Computed values

Q: What does r²SCAN give for cubic Al1 Fe1 Ni1 Ti1 (F-43m, No. 216)?
A: The a-axis length is 5.838 angstrom, the ρ_calc is 6.322 g/cm^3, the avg. NN distance rNN is 2.528 angstrom, the distance from aluminum to the closest atom in its first coordination shell is 2.528 angstrom and the longest Al–X distance (X = first-shell neighbor) is 2.528 angstrom.

Task: estimate the PBEsol result for stannite-type Cu2MnSnSe4 (biaxially strained by +1% in the (001) plane).
Answer: electronic density of states near the Fermi level (within about 0.2 eV) 0.216 states/eV per atom, spin polarization P close to the Fermi level 9.69 %, max. atomic spin moment ms 4.025 μ_B, E_strained − E_unstrained 0.897 meV per atom and avg. in-plane stress (+ = tension) 0.633 GPa